First-principles data

crystal, symmetry, case, method, remark, result
Ta2CoNi5Al4, I4/mmm, -, N12, -, density of states within about 0.4 eV of the Fermi level 0.676 states/eV per atom; energy of mixing from TaCo3Al2 and TaNi3Al2 in the P4/mmm structure 7.257 meV/atom
Zr3FeAl3Si2, P-62m, -, DFT-PBEsol, -, elastic constant C33 240.5 GPa; elastic constant C44 122.2 GPa; Poisson's ratio (Hill average) 0.244; longitudinal speed of sound in a polycrystal 6.914 km/s; transverse speed of sound in a polycrystal 4.024 km/s; elastic Debye temperature 525.6 K
WMoRu5Co, Amm2, "neutral ruthenium-site vacancy (site 1 of 3), supercell size: 32 atoms", DFT (r2SCAN), -, density of states within about 0.4 eV of the Fermi level 0.915 states/eV per atom
Sb2Se2S, C2/m, -, rev-vdW-DF2, -, shear modulus (Hill average) 23.92 GPa; Young's modulus (Hill average) 59.38 GPa; Poisson's ratio (Hill average) 0.241
Y6ZnSe5, C2/m, "(010)-oriented surface, 6.1-Å-thick slab", DFT (r2SCAN), -, surface energy 0.96 J/m2
TaNbWRu, F-43m, -, DFT-PBEsol, doubtful, density of states within about 0.2 eV of the Fermi level 0.461 states/eV per atom
chalcopyrite CuGaS2, I-42d, "substitutional germanium on the sulfur site, substitution level 1/16", DFT (r2SCAN), doubtful, net spin moment of the cell 0.222 μB; largest spin moment on one atom 0.053 μB
Bi2Ge3O9, P6_3/m, "substitutional carbon on the oxygen site (next to 1 Ge), substitution level 1/18", hybrid DFT (HSE06), -, calculated widest gap near the Fermi level 2.852 eV; calculated gap between filled and empty levels 2.852 eV; net spin moment of the cell 2 μB; largest spin moment on one atom 1.073 μB
NbRu3, I4/mmm, "(100) surface, 5.8 Å film", SOGGA, -, work function 4.60 eV
YInSe3, R-3, "neutral In interstitial, 30-atom cell, from the pure elements", DFT (LDA), doubtful: it includes the strain energy of another functional's geometry, formation energy 0.44 eV
BaSrTe2, R3m, "(11-20)-oriented surface, 7.0-Å-thick slab", r²SCAN+D4, -, surface energy 0.61 J/m2
TiCoNiAl5, I4mm, -, hybrid DFT (HSE06), -, calculated band gap 0.00 eV
SrZrPI, R3m, "(11-20) surface, 4.0 Å film", DFT (r2SCAN), -, surface energy 0.69 J/m2
Ta5WCN5, Pm, "neutral Ta vacancy (site 5 of 5), 24-atom cell", DFT (r2SCAN), -, density of states within about 0.4 eV of the Fermi level 0.235 states/eV per atom
MnPt2Zn8, Immm, "(010) surface, 10.5 Å film", hybrid DFT (HSE06), not the ground state, work function 4.30 eV
Sc4Ru3Co, I4/mmm, "(100)-oriented surface, 8.9-Å-thick slab", DFT (r2SCAN), -, mean distance to the nearest neighbour 2.660 Å; distance between the film's outermost nuclei 6.646 Å; shortest distance between two atoms 2.577 Å
Fe3As, P6_3/mmc, "(10-10)-oriented surface, 13.0-Å-thick slab", optB86b-vdW, -, work function 4.71 eV
Pt3NiSe8, R-3m, "substitutional cobalt on the platinum site, substitution level 1/12", r²SCAN+rVV10, -, lattice constant a 7.281 Å; lattice constant c 16.87 Å; mean distance from the doped site to its 6 nearest neighbours 2.384 Å; change in volume per atom -1.665 %
CrAl7, Fm-3m, "neutral chromium-site vacancy, supercell size: 32 atoms", DFT-PBEsol, -, density of states within about 0.4 eV of the Fermi level 0.474 states/eV per atom; spin polarisation near the Fermi level -2.04 %; net spin moment of the cell 7.649 μB; largest spin moment on one atom 2.522 μB
TaMo3Se4Te4, P1, "neutral Te interstitial, 24-atom cell", hybrid DFT (HSE06), "doubtful: the cells may differ in a second way, such as a distortion that only some of them made, so their differences needn't come from the stated change", density of states within about 0.4 eV of the Fermi level 0.171 states/eV per atom
Hf2Se3Te, P2/m, "neutral oxygen at an interstitial site, supercell size: 24 atoms", MN15, doubtful, calculated widest gap near the Fermi level 1.008 eV; calculated gap between filled and empty levels 1.008 eV
Y4Ni2InSn4, P-1, "neutral native indium interstitial, 33-atom supercell, referenced to the pure elements", r²SCAN+rVV10, -, formation energy 1.64 eV
Pt7Cu4, P-1, "(010)-oriented surface, 9.2-Å-thick slab", r²SCAN+SOC, doubtful: it includes the strain energy of another functional's geometry, surface energy 2.00 J/m2
Mg4Pt2GaSi, P-6m2, -, r²SCAN+SOC, doubtful: it includes the strain energy of another functional's geometry, formation energy -0.69 eV/atom
La2TiIr4P3, P-4m2, "neutral titanium-on-iridium antisite defect (site 3 of 3), supercell size: 30 atoms", DFT (r2SCAN), -, mean outward shift of the defect site's first shell of neighbours -0.014 Å; largest shift of a host atom 0.122 Å
CdSn2Te3, I4/mmm, "neutral tellurium-on-tin antisite defect, supercell size: 30 atoms", hybrid DFT (HSE06), -, density of states within about 0.4 eV of the Fermi level 0.155 states/eV per atom
VBr2I, Cmcm, "neutral Br vacancy, 32-atom cell, from the pure elements", SevenNet-0 (machine-learned potential), doubtful: it includes the strain energy of another functional's geometry, formation energy 1.58 eV
LaNiRuGe2, I-4m2, "neutral lanthanum-on-ruthenium antisite defect, supercell size: 25 atoms", DFT (r2SCAN), -, mean outward shift of the defect site's first shell of neighbours 0.338 Å; largest shift of a host atom 0.373 Å
Ag2HgO4, I41/a, "Zn substituting for Ag, 1 in 8", hybrid DFT (HSE06), -, lattice constant a 5.974 Å; lattice constant c 9.935 Å; mean distance from the doped site to its 4 nearest neighbours 1.931 Å; change in volume per atom -1.098 %
BeTl2SiTe4, I-42m, "(100)-oriented surface, 4.2-Å-thick slab", HISS+SOC, -, calculated smallest direct gap 0.767 eV
AuGeP2, I-42d, "(110)-oriented surface, 9.8-Å-thick slab", DFT (r2SCAN), -, density of states within about 0.2 eV of the Fermi level 0.278 states/eV per atom
Sc6Zr3SO2, C2/m, -, hybrid DFT (HSE06), -, bulk modulus 96 GPa